Crystal & Space group & Method & Result \\
\hline
tetragonal BaO2 & I4/mmm & DFT-r2SCAN & electrons per atom (filled shells, Ba 5p) 5.9; band centre from the valence band top (filled shells, Ba 5p) -11.41 eV; electrons per atom (filled shells, O 2p) 4.7; band centre from the valence band top (filled shells, O 2p) -2.97 eV \\
Ba$_{2}$Pd$_{6}$As$_{3}$ & P-62m, no. 189 & DFT-r2SCAN & electrons per atom (filled shells, Ba 5p) 6.0; band centre from the Fermi level (filled shells, Ba 5p) -13.14 eV; electrons per atom (filled shells, Pd 4d) 9.4; band centre from the Fermi level (filled shells, Pd 4d) -2.78 eV; electrons per atom (filled shells, As 4s) 1.7; band centre from the Fermi level (filled shells, As 4s) -11.26 eV \\
Ti$_{2}$RhGa & F-43m, no. 216 & DFT-r2SCAN & electrons per atom (filled shells, Ti 3d) 2.9; band centre from the Fermi level (filled shells, Ti 3d) -1.67 eV; electrons per atom (filled shells, Rh 4d) 8.3; band centre from the Fermi level (filled shells, Rh 4d) -2.99 eV; electrons per atom (filled shells, Ga 4s) 1.2; band centre from the Fermi level (filled shells, Ga 4s) -7.20 eV \\
CaPd(BO$_{3}$)$_{2}$ & R-3, no. 148 & DFT-r2SCAN & electrons per atom (filled shells, Pd 4d) 7.9; band centre from the valence band top (filled shells, Pd 4d) -3.39 eV; electrons per atom (filled shells, B 2p) 1.0; band centre from the valence band top (filled shells, B 2p) -4.64 eV; electrons per atom (filled shells, O 2p) 4.9; band centre from the valence band top (filled shells, O 2p) -3.11 eV \\